Calculated properties

With ωB97M-V//ωB97X-D3(BJ), we obtain for the gas-phase dissociative electron attachment e⁻ + NbF5(thf) → NbF5⁻ + THF (thf: tetrahydrofuran) (remark: not checked against measurements) a thermodynamic threshold (T = 0 K) of -0.76 eV.
Calculations on the gas-phase ion-pair formation e⁻ + WO2(NMe2)2 → WO2(NMe2)⁻ + NMe2⁺ (rearranged) + e⁻ with ωB97M-V//ωB97X-D3(BJ) (remark: not checked against measurements) yield a thermodynamic threshold (T = 0 K) of 7.74 eV.
With CCSD(T)//ωB97X-D3(BJ), we obtain for ion-pair production in the gas phase (e + OsOCl4 → OsCl4⁺ + O⁻ + e) (remark: not checked against measurements; some of this molecule's thresholds have a large triples correction) a thermodynamic threshold (T = 0 K) of 12.46 eV.
Calculations on the gas-phase dissociative electron attachment e⁻ + CoH(iPr-amd) → CoH + iPr-amd⁻ (iPr-amd: N,N'-diisopropylacetamidinato) with ωB97M-V//ωB97X-D3(BJ) (remark: not checked against measurements) yield a thermodynamic threshold (T = 0 K) of 1.64 eV.